DFT results

Q: What does vdW-DF2 give for a (100)-oriented surface of Mo2Rh2Pt5 in C2/m (16.5 Å thick film)?
A: The near-Fermi-level density of states (DOS, window half-width ≈ 0.2 eV) is 0.957 states/eV per atom.

Task: estimate the rVV10 result for Sr2GeAsSb in P-1.
Answer: near-Fermi-level density of states (DOS, window half-width ≈ 0.2 eV) 0.144 states/eV per atom

Q: What does BLYP give for Ni7In3 in C2/m?
A: The near-Fermi-level density of states (DOS, window half-width ≈ 0.2 eV) is 0.720 states/eV per atom.

Q: What does r2SCAN+SOC give for YAlSi in I4_1md?
A: The near-Fermi-level density of states (DOS, window half-width ≈ 0.2 eV) is 0.114 states/eV per atom.

Task: estimate the r2SCAN+D3(BJ)-ATM+SOC result for Hf5PtZn4 in P4/mmm.
Answer: near-Fermi-level density of states (DOS, window half-width ≈ 0.2 eV) 0.495 states/eV per atom

Q: What does DFT-PBEsol give for ScPt2Zn in I-4m2?
A: The near-Fermi-level density of states (DOS, window half-width ≈ 0.2 eV) is 0.335 states/eV per atom, the mean carrier speed at the Fermi energy is 5.785 10⁵ m/s, the GH is 55.32 GPa, the Young's modulus (Voigt–Reuss–Hill average) is 150.2 GPa, the elastic modulus C11 is 229.0 GPa and the elastic modulus C12 is 168.6 GPa.

Q: What does AM05 give for Pt4Ni3Sn in I4/mmm?
A: The near-Fermi-level density of states (DOS, window half-width ≈ 0.2 eV) is 1.275 states/eV per atom, the spin polarization near the Fermi level is -53.50 % and the largest local magnetic moment (spin contribution) is 0.600 Bohr magnetons.

Task: estimate the DFT (r2SCAN) result for CrZrCN in R3m (remark: not the ground state).
Answer: near-Fermi-level density of states (DOS, window half-width ≈ 0.2 eV) 0.302 states/eV per atom, mean carrier speed at the Fermi energy 4.052 10⁵ m/s, spin polarization near the Fermi level 55.58 % and largest local magnetic moment (spin contribution) 2.638 Bohr magnetons

Task: estimate the r2SCAN+D4 result for Mg2Ga2Al3 in C2/m.
Answer: near-Fermi-level density of states (DOS, window half-width ≈ 0.2 eV) 0.264 states/eV per atom

Task: estimate the r2SCAN+SOC result for a (110)-oriented surface of MgPd2Cu in Fm-3m (4.3 Å thick film).
Answer: near-Fermi-level density of states (DOS, window half-width ≈ 0.2 eV) 0.279 states/eV per atom

Q: What does vdW-DF3-opt1 give for a (11-20)-oriented surface of TaWMo2P4 in P3m1 (6.4 Å thick film)?
A: The near-Fermi-level density of states (DOS, window half-width ≈ 0.2 eV) is 0.861 states/eV per atom.

Task: estimate the SG4 result for a (0001)-oriented surface of CaMg3Cu3 in P6_3/m (4.2 Å thick film) (remark: doubtful).
Answer: near-Fermi-level density of states (DOS, window half-width ≈ 0.2 eV) 0.444 states/eV per atom